Relaxed structures from a DFT study of a free-standing (101) film of 8 cation layers cut from polar orthorhombic (Pca21) Hf0.5Zr0.5O2; polar axis c, Hf and Zr in alternate planes, bare

They can include metastable forms, forms that only their symmetry keeps from distorting, and reference structures, such as a clean host or a free molecule. Many lattices were held, and may come from another functional. Learned potentials proposed many of the starting structures, and made any amorphous part.

A film (8 Hf, 32 O and 8 Zr atoms), relaxed in r2SCAN+rVV10:
48
Lattice="5.0387 0 0 0 7.3042 0 0 0 27.6" pbc="T T F"
O 4.731 2.808 6.983
O 2.518 5.671 7.142
O 2.255 1.927 7.213
Hf 1.485 0.074 7.519
Zr 1.169 3.972 7.494
O 0.082 5.822 7.557
Zr 3.777 2.105 8.681
O 0.326 0.859 8.957
O 2.581 3.872 8.985
Hf 3.764 5.559 9.041
O 2.743 0.075 9.074
O 0.081 3.805 9.337
O 4.918 6.214 10.597
O 2.856 2.039 10.687
Zr 1.364 0.26 10.904
Hf 1.554 3.64 10.934
O 2.523 5.506 10.916
O 0.395 1.983 11.423
O 2.607 0.242 12.54
O 0.408 4.351 12.463
Zr 3.92 5.652 12.528
O 2.817 3.604 12.739
Hf 3.885 1.822 12.764
O 0.083 0.007 12.964
O 2.8 5.73 14.271
O 5.018 2.408 14.368
Zr 1.485 3.767 14.398
O 2.58 1.709 14.635
Hf 1.452 7.286 14.554
O 0.319 5.419 14.808
O 0.024 0.34 16.027
O 2.71 3.867 16.006
Hf 3.91 5.472 16.197
Zr 3.894 2.072 16.362
O 2.473 6.981 16.436
O 0.036 3.691 16.784
O 2.438 1.978 17.922
Zr 1.195 7.265 17.99
O 4.535 6.053 18.096
O 4.925 1.602 18.339
O 1.998 5.222 18.511
Hf 1.043 3.449 18.683
O 2.184 0.101 19.708
Hf 3.471 1.7 19.823
O 4.431 3.805 19.825
Zr 3.561 5.731 19.823
O 1.996 2.915 20.353
O 4.429 0.004 20.617

A film (8 Hf, 32 O and 8 Zr atoms), relaxed in r2SCAN+rVV10:
48
Lattice="5.0387 0 0 0 7.3042 0 0 0 27.1" pbc="T T F"
O 0.082 2.096 7.02
O 2.898 6.508 7.047
O 2.505 1.996 7.217
Zr 1.257 3.708 7.445
Hf 1.339 0.331 7.507
O 0.423 5.634 7.584
O 3.067 4.11 8.341
Zr 3.79 2.134 8.784
Hf 3.761 5.959 8.796
O 5.031 0.424 9.117
O 2.495 0.362 9.234
O 0.545 3.302 9.228
O 5.036 5.58 10.599
O 3.06 2.728 10.654
O 2.512 5.484 10.726
Zr 1.227 0.004 10.923
Hf 1.27 3.83 11.076
O 0.546 1.85 11.507
O 3.1 0.33 11.951
Zr 3.765 5.672 12.437
Hf 3.765 2.148 12.555
O 5.024 3.976 12.746
O 2.508 3.86 12.847
O 0.571 6.726 12.834
O 5.03 1.78 14.245
O 2.506 1.668 14.341
O 3.05 6.234 14.289
Zr 1.233 3.533 14.55
Hf 1.244 7.3 14.679
O 0.535 5.348 15.157
O 3.082 3.829 15.588
Zr 3.771 1.838 16.029
Hf 3.73 5.667 16.187
O 5.006 0.16 16.369
O 2.491 0.063 16.496
O 0.548 2.933 16.465
O 2.979 2.376 17.87
O 4.973 5.275 17.865
O 2.476 5.219 17.978
Hf 1.218 3.54 18.338
Zr 1.191 7.016 18.297
O 0.47 1.56 18.761
O 2.916 0.066 19.54
Hf 3.705 1.977 19.628
Zr 3.796 5.331 19.631
O 4.945 3.65 19.894
O 2.504 3.549 20.08
O 0.364 6.413 20.056
